Formula & Space group & Method & net magnetization [T] \\
\hline
monoclinic Cs3NpO2Cl4 & C2/c, monoclinic & r2SCAN+U & 0.071 \\